Q: What does DFT-r2SCAN give for the C-La pair (C<sub>O</sub>–La<sub>Hf</sub>) in ordered Hf<sub>0.5</sub>Zr<sub>0.5</sub>O<sub>2</sub> (Pc) (polar orthorhombic phase, Hf and Zr in alternate (001) planes, charge +1, on the O site with 2 Hf at 2.12 to 2.24 Å and 2 Zr at 2.15 to 2.26 Å)?
A: The q<sub>Bader</sub>(O) for one atom 2.4 Å from the defect center is -1.33 e, the Bader charge on a single O atom at 2.5 Å from the defect centre, the lower of 2 distinct values there is -1.33 e, the net Bader charge of one oxygen atom located 2.5 Å from the center of the defect, for the higher-valued of 2 kinds of site there is -1.21 e, the q<sub>Bader</sub>(O) for one atom 2.6 Å from the defect center is -1.30 e, the Bader charge on a single O atom at 2.7 Å from the defect centre, the lower of 2 distinct values there is -1.35 e and the net Bader charge of one oxygen atom located 2.7 Å from the center of the defect, for the higher-valued of 2 kinds of site there is -1.23 e.

Task: estimate the DFT-r2SCAN result for an In atom (bonded to 6 O; 3.65 Å from the defect) at interstitial H (charge -1; as a hydroxyl; nearest metals Ga at 2.3 Å, Ga at 2.8 Å, Ga at 2.8 Å, Ga at 2.8 Å and Ga at 3.2 Å) in amorphous In-Ga oxide (In:Ga = 1:5) (remark: not checked against measurements; a learned potential made the glass; the structure isn't a minimum in HSE06; metals trap two of the electrons, and in HSE06 such forms are almost never as stable as charge +1; without the cell's charged background, about 0.2 eV higher per unit of positive charge; with the core hole its sign may differ).
Answer: initial-state In 1s core-level binding energy shift relative to the In average in the defect-free film -0.01 eV and initial-state ΔBE(In 1s) vs. the same atom without the defect 0.09 eV

Task: estimate the DFT-r2SCAN result for B on Mg's site next to Ga on Mg's site in MgO (Fm-3m) (charge +2, Cs symmetry, local vibrational mode: the 4th highest of 4) (remark: its lab check passed, but had no case like this).
Answer: harmonic wavenumber 757 cm⁻¹ and ω<sub>harm</sub> (defect B: ¹¹B → ¹⁰B) 778 cm⁻¹

Task: estimate the r2SCAN on HSE06 geometries result for an Ir substitutional on Al (Ir<sub>Al</sub>) in 2H-AlN (charge +1, spin 1/2, about C1 symmetry, nucleus: Ir with 4 N at 1.97 to 2.06 Å, part of the defect and with the most spin) (remark: transition-metal guests' couplings missed their lab check; the orbital term is left out, and may be large; the isotropic part lacks core polarization; in a test radical the isotropic part was over 25% off the all-electron value).
Answer: anisotropic ¹⁹³Ir hyperfine constant b (A∥ = a + 2b) 22.4 MHz

Q: What does HSE06 on r2SCAN geometries give for an O atom (bonded to 3 In and 1 Ga; 3.56 Å from the defect) at two interstitial H from a split H2 (charge 0; as one H on metal and a hydroxyl; the metals nearest to either H are In at 1.8 Å, Ga at 2.6 Å, In at 2.7 Å, In at 2.7 Å and In at 2.8 Å) in amorphous indium gallium oxide with an atomic In:Ga ratio of 2:1 (remark: such values missed their lab check; a learned potential made the glass; the sign means little, as η is near 1)?
A: The nuclear quadrupole coupling constant C_Q of ¹⁷O is -1.55 MHz.

Task: estimate the r2SCAN+rVV10//rev-vdW-DF2 result for H<sub>2</sub>O<sub>2</sub> on the methylcyclopentadienyl-modified Rh(111) slab (initial MeCp surface density 1.9 per nm²) (1.57 nm² cell) (remark: the same calculation in rev-vdW-DF2 missed its lab check on clean surfaces; the slab's lower magnetic state isn't used).
Answer: surface binding energy of the adsorbate, E<sub>b</sub> (negative if bound) -0.85 eV

Q: What does r2SCAN molecular dynamics give for the recoil ejection of HfF from the surface of rearranged form of amorphous HfO2 with F, then modified (O replaced by 2 F: 3.3 per nm²) (kick along the outward normal to the group HfF as a whole, which has 1 Hf-O and 5 Hf-F bonds to the surface and whose Hf lies 2.21 Å below the highest atom, 1.19 nm² cell at 0 K, one trajectory after a recoil of 15.31 eV, the departing fragment being the kicked atoms with any ligands that hung on them, less any that have broken away) (remark: may be off, as the trajectory didn't conserve energy well; a learned potential made the glass)?
A: The height of the departing fragment above its starting position at 14.71 fs is 0.56 Å, the height of the departing fragment above its starting position at 27.47 fs is 1.00 Å, the height of the departing fragment above its starting position at 46.53 fs is 1.57 Å, the height of the departing fragment above its starting position at 65.2 fs is 2.04 Å, the height of the departing fragment above its starting position at 88.45 fs is 2.55 Å and the height of the departing fragment above its starting position at 114.45 fs is 3.02 Å.

Q: What does HSE06-D3(BJ) on r2SCAN+rVV10 geometries give for one fluorine atom on suspended monolayer 1H-MoS<sub>2</sub> with a single top-side sulfur vacancy (remark: r2SCAN+rVV10 missed the one such barrier measured; bonds of the sheet break open; partly strain, at r2SCAN+rVV10's lattice constant)?
A: The transition-state energy E<sub>TS</sub> for penetration (isolated-atom reference) is 1.73 eV, the saddle-point energy for passage through the sheet, referenced to ½ F<sub>2</sub> is 2.49 eV and the transition-state energy for passing through, relative to an adatom on the pristine sheet is 2.86 eV.

Task: estimate the ωB97X-D3(BJ) result for the reactant complex of the gas-phase oxidative addition Mo(CH2CHCHCH2)2 + H2O → MoH(CH2CHCHCH2)2(OH) (triplet).
Answer: ΔS with respect to the free reactants at 298 K and 1 bar -127.1 J/(mol K), net Hirshfeld charge on the first reactant moiety -0.19 e and excess of spin-up over spin-down electrons on the first reactant's atoms 1.97

Q: What does rev-vdW-DF2 give for the band of the antisymmetric W-F stretch of F bonded to Ru and W (the lower in wavenumber of 2 such; one mode per cell) at the reacting site after the step WF6 → WF5* + F* on pristine Ru(0001) slab (1.0 nm² cell) (remark: not checked against measurements; the product may have lower forms)?
A: The surface-normal component of the infrared intensity per cell is 0.1 km/mol.

Task: estimate the DD-PBE0 on HSE06 geometries result for interstitial Si in 3C-SiC (F-43m) (3C polytype, charge +3, spin 1/2, about C3v symmetry, nucleus: Si with 4 C at 1.81 to 2.01 Å and 1 Si at 2.40 Å, 2.4 Å from the atom with the most spin, mean of 3 alike) (remark: the cell is far too small for this state).
Answer: Voronoi spin population of the atom 0.027 electrons

Task: estimate the G0W0@ωB97X-D3(BJ)//ωB97X-D3(BJ) result for gaseous Fe(C4H6) (name: (butadiene)iron) (remark: not checked against measurements).
Answer: binding energy of occupied level 19 counted down from the HOMO, degenerate levels counted once 14.7 eV, binding energy of occupied level 20 counted down from the HOMO, degenerate levels counted once 16.5 eV, binding energy of occupied level 21 counted down from the HOMO, degenerate levels counted once 17.4 eV, binding energy of occupied level 22 counted down from the HOMO, degenerate levels counted once 20.4 eV, binding energy of occupied level 23 counted down from the HOMO, degenerate levels counted once 22.5 eV and binding energy of occupied level 24 counted down from the HOMO, degenerate levels counted once 25.2 eV